{"compound": "LiNbO2", "space_group": "R3m", "system": "wavelength: 1550", "method": "at 1550 nm, r2SCAN carried to HSE06's gap by Miller's rule", "largest effective nonlinear optical coefficient d_eff under phase matching at 1550 nm [pm/V]": 46.32, "squared phase-matched non-linear coefficient over refractive index cubed at 1550 nm [pm²/V²]": 72.48, "Kurtz–Perry effective NLO coefficient dKP at a fundamental wavelength of 1550 nm [pm/V]": 38.84, "largest second-harmonic d coefficient for all-parallel polarisations at a fundamental wavelength of 1550 nm [pm/V]": 56.27}